DFT results

ScGaO3 [R3c], +2% biaxial strain in the (0001) plane; DFT-PBE (remark: doubtful); E_strain: 9.548 meV atom⁻¹
orthorhombic Mg3SeTe2 [Imm2], +0.75% isotropic strain within the (010) plane; DFT (LDA); E_strain: 0.561 meV atom⁻¹; mean in-plane stress σ∥ (positive = tensile): 0.493 GPa
rhombohedral Cs4CdNi3F12 [R-3m], +3.6% isotropic strain within the (0001) plane; PET-OMat-S+D3(BJ) (machine-learned potential); E_strain: 10.93 meV atom⁻¹; mean in-plane stress σ∥ (positive = tensile): 2.729 GPa
trigonal InGa5SbAs5 [P3m1], -1% isotropic strain within the (0001) plane; PET-MAD-S 1.6+D3(BJ) (machine-learned potential); E_strain: 2.077 meV atom⁻¹; mean in-plane stress σ∥ (positive = tensile): -1.391 GPa
tetragonal SrTiO3 [P4/mbm], +1.6% isotropic strain within the (110) plane; DFT-PBEsol; E_strain: 6.657 meV atom⁻¹; mean in-plane stress σ∥ (positive = tensile): 5.745 GPa
orthorhombic Pt2Pd4GeSi2 [Amm2], -0.8% axial strain in the [001] direction; SevenNet-l3i5 (machine-learned potential); E_strain: 0.219 meV atom⁻¹; applied uniaxial stress (σ > 0 for tension): -0.581 GPa
tetragonal SrBeTiPb2 [P4/nmm], +0.75% isotropic strain within the (001) plane; PET-OMat-S (machine-learned potential); E_strain: 0.775 meV atom⁻¹; mean in-plane stress σ∥ (positive = tensile): 0.643 GPa
hexagonal BaFeO3 [P63/mmc], [1-100]–[11-20] shear strain: +6.75%; SevenNet-0 (machine-learned potential); E_strain: 6.856 meV atom⁻¹; σ_shear: 2.225 GPa
rhombohedral SnGe2Si2 [R3m], biaxially strained by -3.6% in the (0001) plane, cell otherwise fixed; PET-OMAD-S (machine-learned potential); E_strain: 30.01 meV atom⁻¹; mean in-plane stress σ∥ (positive = tensile): -6.009 GPa
4H-SiC [P63mc], -1.2% isotropic strain within the (0001) plane; PET-OMat-S (machine-learned potential); E_strain: 5.641 meV atom⁻¹; mean in-plane stress σ∥ (positive = tensile): -7.347 GPa
monoclinic BiSb3Se2Te4 [Cm], +1.6% isotropic strain within the (001) plane; MACE-MPA-0 (machine-learned potential); E_strain: 1.613 meV atom⁻¹; mean in-plane stress σ∥ (positive = tensile): 0.463 GPa
monoclinic NiAs2 [C2/c], +1% axial strain in the [001] direction; DFT-PBEsol; E_strain: 1.398 meV atom⁻¹; applied uniaxial stress (σ > 0 for tension): 2.662 GPa
rhombohedral Sb, -2% isotropic strain within the (0001) plane; SevenNet-0 (machine-learned potential); E_strain: 4.959 meV atom⁻¹; mean in-plane stress σ∥ (positive = tensile): -1.275 GPa
trigonal Si3Ge2Sn [P3m1], -0.5% isotropic strain within the (0001) plane; DFT-r2SCAN; E_strain: 0.719 meV atom⁻¹; mean in-plane stress σ∥ (positive = tensile): -0.906 GPa
MgAgAs-type ErNiSb, -2.25% isotropic strain within the (001) plane; MACE-MPA-0 (machine-learned potential); E_strain: 15.09 meV atom⁻¹; mean in-plane stress σ∥ (positive = tensile): -5.285 GPa
matlockite-type LaOCl, biaxially strained by +4.5% in the (100) plane, cell otherwise fixed; PET-OMAD-S (machine-learned potential); E_strain: 22.96 meV atom⁻¹; mean in-plane stress σ∥ (positive = tensile): 2.854 GPa
monoclinic ZrTi4N5 [C2/m], uniaxially strained by -3% along [010], zero transverse strain; PET-OMat-S (machine-learned potential); E_strain: 13.56 meV atom⁻¹; applied uniaxial stress (σ > 0 for tension): -14.82 GPa
rhombohedral perovskite BiAlO3, +1% isotropic strain within the (0001) plane; DFT-PBEsol; E_strain: 2.734 meV atom⁻¹; mean in-plane stress σ∥ (positive = tensile): 3.930 GPa
trigonal Ag7In3 [P3m1], biaxially strained by -2.25% in the (0001) plane, cell otherwise fixed; DFT (LDA) (remark: doubtful); E_strain: 15.04 meV atom⁻¹
Al3P2As [Imm2], +2.4% biaxial strain in the (001) plane, other dimensions held; GFN1-xTB (tight binding); E_strain: 11.07 meV atom⁻¹; mean in-plane stress σ∥ (positive = tensile): 3.220 GPa
colquiriite-type LiCaCrF6, [1-100]–[0001] shear strain: +2.25%; PET-OMat-S+D3(BJ) (machine-learned potential); E_strain: 0.934 meV atom⁻¹; σ_shear: 1.066 GPa
wurtzite CdS [P63mc], biaxially strained by +2% in the (10-10) plane, cell otherwise fixed; DFT (LDA); E_strain: 7.928 meV atom⁻¹; mean in-plane stress σ∥ (positive = tensile): 2.792 GPa
Ta3VSe10 [Cm], +2% biaxial strain in the (001) plane, other dimensions held; MACE-MPA-0 (machine-learned potential) (remark: doubtful: it relaxed to a cell whose proportions differ from the given one's by over 8%); E_strain: 4.344 meV atom⁻¹; mean in-plane stress σ∥ (positive = tensile): 1.060 GPa
tetragonal IrCo2Pt [I-4m2], biaxially strained by +1% in the (100) plane, cell otherwise fixed; SevenNet-0 (machine-learned potential); E_strain: 4.004 meV atom⁻¹; mean in-plane stress σ∥ (positive = tensile): 4.754 GPa
pre-perovskite PbTiO3 [I4/m], +1% biaxial strain in the (001) plane; CHGNet 0.3.0 (machine-learned potential); E_strain: 0.513 meV atom⁻¹; mean in-plane stress σ∥ (positive = tensile): 0.550 GPa
monoclinic AuAg2Cu2In7 [P2], -2% isotropic strain within the (001) plane; DFT-r2SCAN (remark: doubtful); E_strain: 3.419 meV atom⁻¹
cubic SrF2 [Fm-3m], -0.5% biaxial strain in the (110) plane; PET-OMat-S (machine-learned potential); E_strain: 0.292 meV atom⁻¹; mean in-plane stress σ∥ (positive = tensile): -0.567 GPa
monoclinic W2Mo2Se7Te [Cm], +0.75% isotropic strain within the (100) plane; r2SCAN+rVV10; E_strain: 1.592 meV atom⁻¹; mean in-plane stress σ∥ (positive = tensile): 1.593 GPa
orthorhombic HfZr2NbO8 [Pmm2], +0.8% axial strain in the [001] direction; DFT-PBE; E_strain: 0.439 meV atom⁻¹; applied uniaxial stress (σ > 0 for tension): 1.816 GPa
cubic Ge3As4 [I-43d], +0.8% isotropic strain within the (001) plane; DFT-r2SCAN; E_strain: 0.376 meV atom⁻¹; mean in-plane stress σ∥ (positive = tensile): 0.371 GPa
AuTe2I [Pmma], +2.4% biaxial strain in the (001) plane, other dimensions held; DFT-PBEsol; E_strain: 9.526 meV atom⁻¹; mean in-plane stress σ∥ (positive = tensile): 2.023 GPa
rhombohedral CdZnS2 [R3m], biaxially strained by -3% in the (0001) plane, cell otherwise fixed; Stillinger-Weber (force field); E_strain: 23.37 meV atom⁻¹; mean in-plane stress σ∥ (positive = tensile): -5.640 GPa